Calculations on orthorhombic ZnPt2La (Pmmn) with r2SCAN yield a field gradient Vzz (Pt) of 21.3 ×10²¹ V/m² and a field gradient's asymmetry (Pt) of 0.07.
With r2SCAN, we obtain for V2IrC (R3m) a field gradient Vzz (Ir) of -15.5 ×10²¹ V/m², a field gradient's asymmetry (Ir) of 0.00, a quadrupole coupling size (Ir) of 306 MHz and a highest NQR line (Ir) of 153 MHz.
With r2SCAN with HSE06 band edges, we obtain for Pb_Bi in cubic Pt2Bi2O7 (Fd-3m) (reservoirs: phases into which the host would decompose) a formation energy with Fermi level at valence band top (charge -1) of 1.39 eV.
With r2SCAN, we obtain for the 193Ir Mössbauer resonance in orthorhombic Au2IrMg5 (Pbam) a quadrupole splitting (Ir) of -0.88 mm/s, a field gradient Vzz (Ir) of -5.42 ×10²¹ V/m² and a field gradient's asymmetry (Ir) of 0.54.
Calculations on spinel Co3Se4 (Fd-3m) with r2SCAN yield a Neel temperature of 229 K, a mean field temperature of 323 K, a Curie Weiss temperature of -273 K, a magnon bandwidth of 65 meV and a fastest magnon speed of 29 km/s.
Calculations on hexagonal Tl3BO3 (P63/m) (calculated at 300 K) with r2SCAN yield a frequency below which heat is carried (90%) of 132 cm-1.
Calculations on tetragonal Ru4CoSc5 (P4/mmm) with r2SCAN + SOC yield a magnetic anisotropy constant of -0.026 MJ/m³ and a magnetic anisotropy energy of -0.026 meV per magnetic atom.
Calculations on monoclinic OsTlRbCl6 (C2) with r2SCAN+rVV10 yield a sizes of spin moments (with spin-orbit coupling, Os) of 1.04 μB.
Calculations on Al_Si in monoclinic Al2Ca4Si2O11 (C2) with r2SCAN with HSE06 band edges (remark: further charges may be stable) yield a lower bound on the Huang Rhys factor (electron capture at charge 0) of 19.6.
With r2SCAN, we obtain for Sc2Ni15Ir2 (R-3m) a field gradient Vzz (Ir) of 5.13 ×10²¹ V/m², a field gradient's asymmetry (Ir) of 0.00, a quadrupole coupling size (Ir) of 101 MHz and a highest NQR line (Ir) of 50.6 MHz.
Calculations on O on N's site in SrMg2N2 (P-3m1) (in the growth that favours it most) with r2SCAN with HSE06 band edges yield a formation energy with Fermi level at valence band top (charge +1) of -0.92 eV.
With HSE06 + SOC, we obtain for holes in the valence band of rhombohedral ordered HgTe0.8Se0.2 (R3m) a Seebeck coefficient at 900 K (doping 1e+19 per cm³) of -2 μV/K.
With r2SCAN, we obtain for tetragonal Mn4CrTi5 (P4/mmm) an energy above hull of 13 meV/atom, a states at Fermi level of 0.71 per eV per atom and an unenhanced Sommerfeld coefficient of 16.8 mJ/(mol K²).
Calculations on orthorhombic CoFe2MnP2 (Pmc21) with r2SCAN + SOC yield a magnetic anisotropy constant of 0.33 MJ/m³, a magnetic anisotropy energy of 0.070 meV per magnetic atom, a magnetic anisotropy field of 0.78 T, a magnetic hardness parameter of 0.61 and a bound on the energy product of 228 kJ/m³.
With r2SCAN with HSE06 band edges, we obtain for Nb_Ti in tetragonal SnTiO4 (I41md) (at the allowed chemical potentials that minimize its formation energy) (remark: further charges may be stable) a formation energy with Fermi level at valence band top (charge +1) of -2.77 eV and a formation energy with Fermi level at valence band top (charge 0) of 0.46 eV.
With HSE06, we obtain for Ge_N in orthorhombic MgGeN2 (Pna21) (crystallographic site 4a located at 0.1, 0.14, 0.41) a transition level above valence band (0/-1) of 2.78 eV and a transition level below conduction band (0/-1) of 1.36 eV.